| Compound | System | Method | Remark | Length of the shortest aluminum–nitrogen bond [Å] | Longest Al–N bond length [Å] | Aluminum–oxygen bond distance to the adsorbate [Å] |
|---|---|---|---|---|---|---|
| clean AlN(10$\bar{1}$0) slab | surface Al atom (bonded to 3 N, and to O of the adsorbate; 0.1 Å above the adsorbate-free surface's top heavy atom) beside reacted iPrOH (split into C3H7O (on Al) and H (on N)), at a coverage of 1.08/nm² | r2SCAN+rVV10 | other products may be lower | 1.88 | 1.92 | 1.72 |